{"formula": "amorphous InGaZnO4 (cooled at 270 K/ps)", "case": "O atom (bonded to 3 Ga and 1 Zn; to 2 Ga without the defect; 3.39 Å from the defect) at an O vacancy holding one H (charge -1; as H on metal; the missing O was bonded to 1 In and 2 Ga; nearest metals Ga at 1.7 Å, Ga at 1.8 Å, In at 2.5 Å, Ga at 3.4 Å and Zn at 3.4 Å)", "xc": "LAK on r2SCAN geometries", "remark": "such values missed their lab check; a learned potential made the glass; metals trap two of the electrons, and in HSE06 such forms are almost never as stable as charge +1; includes a lasting rearrangement of the glass; the sign means little, as η is near 1", "C_Q(¹⁷O) [MHz]": -4.13}
{"formula": "amorphous In-Ga-Zn oxide (In:Ga:Zn = 2:2:1)", "case": "O atom (bonded to 2 In and 1 Ga; 2.88 Å from the defect) at interstitial H (charge +1; as a hydroxyl; nearest metals Ga at 2.4 Å, In at 2.5 Å, Ga at 2.7 Å, Ga at 2.8 Å and In at 3.2 Å)", "xc": "LAK on r2SCAN geometries", "remark": "such values missed their lab check; a learned potential made the glass", "C_Q(¹⁷O) [MHz]": 4.96}
{"formula": "amorphous Ga2O3", "case": "O atom (bonded to 3 Ga; 2.40 Å from the defect) at interstitial H (charge -1; as a hydroxyl; nearest metals Ga at 2.4 Å, Ga at 2.4 Å, Ga at 2.5 Å, Ga at 2.8 Å and Ga at 3.2 Å)", "xc": "r²SCAN", "remark": "such values missed their lab check; a learned potential made the glass; metals trap two of the electrons, and in HSE06 such forms are almost never as stable as charge +1; includes a lasting rearrangement of the glass", "C_Q(¹⁷O) [MHz]": 4.87, "ηQ": 0.77}
{"formula": "amorphous In2O3", "case": "O atom (bonded to 3 In; 2.57 Å from the defect) at an O vacancy holding two H (charge 0; as two H on metals; the missing O was bonded to 4 In; nearest metals In at 2.0 Å, In at 2.2 Å, In at 2.3 Å, In at 2.6 Å and In at 3.7 Å)", "xc": "r²SCAN", "remark": "such values missed their lab check; a learned potential made the glass", "C_Q(¹⁷O) [MHz]": 4.43, "ηQ": 0.61}
{"formula": "a-In–Ga–Zn–O with cation ratio In:Ga:Zn = 3:1:2", "case": "O atom (bonded to 3 In; to 3 In and 1 Zn without the defect; 3.44 Å from the defect) at interstitial H (charge -1; as a hydroxyl; nearest metals Zn at 2.4 Å, Zn at 2.4 Å, Zn at 2.5 Å, In at 2.8 Å and In at 2.9 Å)", "xc": "r²SCAN", "remark": "such values missed their lab check; a learned potential made the glass; metals trap two of the electrons, and in HSE06 such forms are almost never as stable as charge +1; the sign means little, as η is near 1", "C_Q(¹⁷O) [MHz]": 4.06, "ηQ": 0.95}
{"formula": "a-In–Ga–Zn–O with cation ratio In:Ga:Zn = 1:1:2", "case": "O atom (bonded to 2 Ga and 1 Zn; 2.88 Å from the defect) at interstitial H (charge -1; as a hydroxyl; nearest metals Zn at 2.4 Å, Zn at 2.5 Å, Zn at 2.6 Å, In at 2.8 Å and Zn at 3.1 Å)", "xc": "HSE06 on r2SCAN geometries", "remark": "such values missed their lab check; a learned potential made the glass; it may ionize in a larger cell; metals trap two of the electrons, and in HSE06 such forms are almost never as stable as charge +1", "C_Q(¹⁷O) [MHz]": 4.71}
{"formula": "a-In–Ga–Zn–O with cation ratio In:Ga:Zn = 1:2:1", "case": "O atom (bonded to 1 Ga and 3 Zn; 3.54 Å from the defect) at an O vacancy holding one H (charge -1; as H on metal; the missing O was bonded to 1 In, 1 Ga and 1 Zn; nearest metals Ga at 1.7 Å, In at 2.1 Å, Zn at 2.5 Å, Ga at 2.9 Å and Ga at 3.1 Å)", "xc": "HSE06 on r2SCAN geometries", "remark": "such values missed their lab check; a learned potential made the glass; it may ionize in a larger cell; metals trap two of the electrons, and in HSE06 such forms are almost never as stable as charge +1", "C_Q(¹⁷O) [MHz]": -3.44}
{"formula": "amorphous oxide of In and Ga in the atomic ratio 1:1", "case": "O atom (bonded to 3 In and 1 Ga; to 2 In and 1 Ga without the defect; 3.51 Å from the defect) at interstitial H (charge +1; as a hydroxyl; nearest metals Ga at 2.4 Å, In at 2.7 Å, Ga at 2.8 Å, In at 2.9 Å and In at 3.1 Å)", "xc": "r²SCAN", "remark": "such values missed their lab check; a learned potential made the glass; includes a lasting rearrangement of the glass", "C_Q(¹⁷O) [MHz]": 2.60, "ηQ": 0.23}
{"formula": "amorphous In-Ga-Zn oxide (In:Ga:Zn = 4:1:1)", "case": "O atom (bonded to 3 In; 1.74 Å from the defect) at interstitial H (charge +1; as a hydroxyl; nearest metals In at 2.6 Å, In at 2.6 Å, In at 2.7 Å, In at 3.2 Å and In at 3.5 Å)", "xc": "HSE06 on r2SCAN geometries", "remark": "such values missed their lab check; a learned potential made the glass; the structure isn't a minimum in HSE06; the sign means little, as η is near 1", "C_Q(¹⁷O) [MHz]": -4.15}
{"formula": "amorphous In-Ga-Zn oxide (In:Ga:Zn = 10:1:1)", "case": "O atom (bonded to 2 In and 1 Zn; to 3 In and 1 Zn without the defect; 2.72 Å from the defect) at an O vacancy (charge +2; the missing O was bonded to 3 In; nearest metals In at 2.4 Å, In at 2.6 Å, In at 2.9 Å, In at 2.9 Å and Zn at 3.2 Å)", "xc": "LAK on r2SCAN geometries", "remark": "such values missed their lab check; a learned potential made the glass", "C_Q(¹⁷O) [MHz]": 4.69}
{"formula": "a-In–Ga–Zn–O with cation ratio In:Ga:Zn = 4:2:3", "case": "O atom (bonded to 1 In and 3 Zn; 3.94 Å from the defect) at interstitial H (charge +1; as a hydroxyl; nearest metals Zn at 2.3 Å, Zn at 2.4 Å, In at 2.7 Å, In at 2.8 Å and Ga at 2.9 Å)", "xc": "r²SCAN", "remark": "such values missed their lab check; a learned potential made the glass; the structure isn't a minimum in HSE06; includes a lasting rearrangement of the glass", "C_Q(¹⁷O) [MHz]": -1.46, "ηQ": 0.65}
{"formula": "amorphous In-Zn oxide (In:Zn = 5:1)", "case": "O atom (bonded to 4 In at 2.08 to 2.27 Å), defect-free, quenched sample 2", "xc": "HSE06 on r2SCAN geometries", "remark": "such values missed their lab check; a learned potential made the glass", "C_Q(¹⁷O) [MHz]": 2.52}
{"formula": "amorphous oxide of In and Zn in the atomic ratio 2:1", "case": "O atom (bonded to 2 In and 2 Zn; 3.36 Å from the defect) at interstitial H (charge +1; as a hydroxyl; nearest metals Zn at 2.4 Å, In at 2.7 Å, In at 2.7 Å, Zn at 2.8 Å and In at 2.9 Å)", "xc": "LAK on r2SCAN geometries", "remark": "such values missed their lab check; a learned potential made the glass; includes a lasting rearrangement of the glass", "C_Q(¹⁷O) [MHz]": -3.11}
{"formula": "a-In–Ga–Zn–O with cation ratio In:Ga:Zn = 3:1:1", "case": "O atom (bonded to 3 In and 1 Zn at 2.10 to 2.27 Å), no defects, quench #3", "xc": "r²SCAN", "remark": "such values missed their lab check; a learned potential made the glass", "C_Q(¹⁷O) [MHz]": -2.60, "ηQ": 0.52}
{"formula": "a-In–Ga–Zn–O with cation ratio In:Ga:Zn = 2:1:1", "case": "O atom (bonded to 2 In, 1 Ga and 1 Zn at 2.02 to 2.34 Å), no defects, quench #6", "xc": "HSE06 on r2SCAN geometries", "remark": "such values missed their lab check; a learned potential made the glass", "C_Q(¹⁷O) [MHz]": 2.59}
{"formula": "a-In–Ga–Zn–O with cation ratio In:Ga:Zn = 3:2:1", "case": "O atom (bonded to 2 In and 1 Ga; 3.09 Å from the defect) at an O vacancy (charge 0; the missing O was bonded to 2 In, 1 Ga and 1 Zn; nearest metals Zn at 1.7 Å, Ga at 1.7 Å, In at 2.6 Å, In at 3.0 Å and In at 3.7 Å)", "xc": "r²SCAN", "remark": "such values missed their lab check; a learned potential made the glass", "C_Q(¹⁷O) [MHz]": 5.31, "ηQ": 0.56}